Computed values

rev-vdW-DF2//r²SCAN+rVV10 run on chlorine-passivated silicon (001) surface with 2×1 periodicity, reaction SiH2(g) + Cl* → SiH2Cl* (insertion in a surface bond) at a surface Ge atom next to Si, 2.36 nm² surface cell (remark: not checked against measurements; a higher saddle may lie on the way; a lower path may exist) finished: activation barrier from the adsorbed state = 1.08 eV, reverse barrier = 2.25 eV
rev-vdW-DF2//r²SCAN+rVV10 run on otherwise H-covered Si(001)-2×1 with unrebonded SB steps, reaction PH3(g) → PH2* + H* (dissociative adsorption) at two neighbouring atoms of a step's edge (bare Si and bare Si), 4.73 nm² cell (remark: r2SCAN+rVV10 missed its lab check on barriers; a spin crossing wasn't calculated) finished: activation barrier from the adsorbed state = 0.10 eV, energy of the transition state above the separated reactants = -0.90 eV, reverse barrier = 1.53 eV
ωB97M-V//r²SCAN+rVV10 run on a-SiO2 slab with 4.1 surface OH per nm², reaction O-H* + MoO2Br2 → O-MoO2Br* + HBr, 1.45 nm² supercell (remark: r2SCAN+rVV10 missed its lab check on barriers; one patch of a glass that a learned potential made; the slab has a lower form) finished: Ea from the adsorbed state = 0.87 eV, saddle-point energy relative to the isolated reactants = 0.01 eV